Computed values

Q: What does DD-r2SCAN give for Al on Hf's site next to N on O's site in HfO2 (Pca21) (in its lowest form at each charge) (remark: not checked against measurements)?
A: The charge-state transition level (1+/1−) referenced to the VBM is 2.72 eV, the pressure coefficient of ε(+1/-1) − EV is -7 meV/GPa and the pressure coefficient of the (+1/-1) transition level relative to the conduction band, as depth below the CBM is 18 meV/GPa.

Task: estimate the r2SCAN ΔSCF on r2SCAN+rVV10 geometries result for an N atom (bonded to N and O) of intact adsorbed N2O on a-Al2O3 with F coverage of 7.2 nm⁻² (coverage 0.90 per nm²) (remark: not checked against measurements; one small patch, and a learned potential made the glass; the surface is metastable, as it has a lower form).
Answer: initial-state part of the N 1s shift (relative to N bonded to N and O in gaseous N2O) 1.79 eV

Q: What does DFT (r2SCAN) give for an H atom (neighbours Zn at 1.65 Å (which has 4 O), In at 1.89 Å (5 O); nearest O at 2.55 and 2.68 Å) at an O vacancy holding two H (charge +2; as one H on metal and a hydroxyl; the missing O was bonded to 1 In and 3 Zn; nearest metals Zn at 1.8 Å, In at 2.0 Å, Zn at 2.4 Å, Zn at 2.4 Å and In at 3.6 Å) in amorphous 5:1:6 indium-gallium-zinc oxide (remark: such values missed their lab check, which had only other elements; a learned potential made the glass; includes a lasting rearrangement of the glass)?
A: The ²H QCC (C_Q) is 0.055 MHz and the EFG asymmetry parameter η is 0.58.

Task: estimate the r2SCAN+rVV10//rev-vdW-DF2 result for acac adsorbed on Al-terminated θ-CuAl2(001) precovered with 10.9 O per nm² (1.83 nm² cell, acac: acetylacetonate) (remark: the same calculation in rev-vdW-DF2 missed its lab check on clean surfaces; the surface itself rearranges; the layer rearranges into a higher form than its reference, and a lower one may exist; an adsorbed state may be short-lived; the layer has a lower arrangement that the search missed; the clean surface's cell may differ in width).
Answer: weakening of adsorption relative to the clean surface (positive if weaker) -0.14 eV